First-principles data

GFN1-xTB (tight binding) run on ordered MoS0.75Se1.25 in #6 (remark: doubtful: it relaxed to a cell whose proportions differ from the given one's by over 8%) finished: hole conductivity effective mass (directional harmonic mean) = 1.185 m₀
r2SCAN run on SnSi5C6 in #5, under 15 GPa pressure finished: hole conductivity effective mass (directional harmonic mean) = 0.543 m₀
PBE+D3(BJ) run on Li2GeTeO6 in R3, -1.5% biaxial strain in the (11-20) plane, other dimensions held (remark: doubtful) finished: hole conductivity effective mass (directional harmonic mean) = 1.960 m₀
rev-vdW-DF2 run on GeBiSbSe4 in #160 (remark: doubtful: the gap is so narrow that the bands may be inverted) finished: hole conductivity effective mass (directional harmonic mean) = 0.302 m₀
PBE run on HfZrSi2O8 in #119, +1.2% [100] uniaxial strain finished: hole conductivity effective mass (directional harmonic mean) = 2.277 m₀, elastic strain energy = 1.488 meV/atom, uniaxial stress (tension positive) = 3.888 GPa
PBEsol run on B3Sb2As in #44 finished: hole conductivity effective mass (directional harmonic mean) = 0.217 m₀
PBE run on InBPSb in R3m, at 3 GPa finished: hole conductivity effective mass (directional harmonic mean) = 0.176 m₀
LDA run on WMo3O12 in Pm, +0.5% biaxial strain in the (001) plane finished: hole conductivity effective mass (directional harmonic mean) = 1.726 m₀
PBE run on SnLaSbTe4, two-dimensional crystal finished: hole conductivity effective mass (directional harmonic mean) = 0.292 m₀
PBE run on YAlPAs in #160 finished: hole conductivity effective mass (directional harmonic mean) = 0.398 m₀
PBE run on GeTeO4 in #65 finished: hole conductivity effective mass (directional harmonic mean) = 0.564 m₀
LDA run on ordered WS1.75Te0.25 in #156 (remark: doubtful: the gap is so narrow that the bands may be inverted) finished: hole conductivity effective mass (directional harmonic mean) = 0.929 m₀
PBEsol run on Ti2N2O in Cmc21 (remark: doubtful) finished: hole conductivity effective mass (directional harmonic mean) = 1.791 m₀
PBEsol run on CdZnIn4O8 in #216 (remark: doubtful) finished: hole conductivity effective mass (directional harmonic mean) = 3.624 m₀
LDA run on ordered Cd0.5Zn0.5S in #8, -0.5% [001] uniaxial strain finished: hole conductivity effective mass (directional harmonic mean) = 0.332 m₀, elastic strain energy = 0.121 meV/atom, uniaxial stress (tension positive) = -0.362 GPa
PW91 run on Li2NbAsO6 in #146 (remark: doubtful) finished: hole conductivity effective mass (directional harmonic mean) = 2.692 m₀
revPBE run on Ga2AlP2Sb in #44 finished: hole conductivity effective mass (directional harmonic mean) = 0.200 m₀
r2SCAN run on KLaTi2O6 in #123 (remark: doubtful) finished: hole conductivity effective mass (directional harmonic mean) = 1.412 m₀
r2SCAN+rVV10 run on Rb4Pd3Ni3S8 in C2, +2% biaxial strain in the (001) plane, other dimensions held (remark: doubtful) finished: hole conductivity effective mass (directional harmonic mean) = 2.623 m₀
PBEsol run on Cs3Rb2Br2I3 in #139, +1.6% [001] uniaxial strain finished: hole conductivity effective mass (directional harmonic mean) = 1.070 m₀, elastic strain energy = 0.885 meV/atom, uniaxial stress (tension positive) = 0.367 GPa
mBJ run on MnI2 in #12, +3.6% [010] uniaxial strain (remark: doubtful) finished: hole conductivity effective mass (directional harmonic mean) = 1.178 m₀
PBE run on YIn2GaO6 in #146, +2% [1-100] uniaxial strain (remark: doubtful) finished: hole conductivity effective mass (directional harmonic mean) = 1.828 m₀
PBEsol run on Y3Sc2InN6 in #156 finished: hole conductivity effective mass (directional harmonic mean) = 0.423 m₀
PBEsol run on GeSi2N4 in #9, biaxial ε∥ = -0.75%, (001) plane (remark: doubtful) finished: hole conductivity effective mass (directional harmonic mean) = 1.374 m₀
LDA run on zinc-blende InP, +0.75% [110] uniaxial strain finished: hole conductivity effective mass (directional harmonic mean) = 0.112 m₀, elastic strain energy = 0.305 meV/atom, uniaxial stress (tension positive) = 0.691 GPa [experiment: unstrained InP (sphalerite, F-43m): hole mass = 0.4 m_e]
PBE run on GaAlPSb in #24, applied [100]–[001] shear of +1.8% finished: hole conductivity effective mass (directional harmonic mean) = 0.145 m₀, elastic strain energy = 1.153 meV/atom, τ = 0.811 GPa
PBE run on MgCdZn2O4 in #160 finished: hole conductivity effective mass (directional harmonic mean) = 0.580 m₀
PBE run on ScInGa2O6 in P-3m1 finished: hole conductivity effective mass (directional harmonic mean) = 2.207 m₀, G_VRH = 76.80 GPa, Hill-averaged Young's modulus = 200.7 GPa, elastic stiffness c11 = 267.6 GPa, elastic stiffness c12 = 134.2 GPa
PBE run on PbSiO4 in #20 (remark: doubtful) finished: hole conductivity effective mass (directional harmonic mean) = 3.709 m₀
PBEsol run on ZrSi5C6 in P3m1 finished: hole conductivity effective mass (directional harmonic mean) = 0.274 m₀
r2SCAN run on Cd3SiGe2N6 in C2/m, on the lattice of Zn3SiGe2N6 (remark: doubtful) finished: hole conductivity effective mass (directional harmonic mean) = 0.583 m₀
PBEsol run on NaTlZn2F6 in #25 (remark: doubtful) finished: hole conductivity effective mass (directional harmonic mean) = 1.528 m₀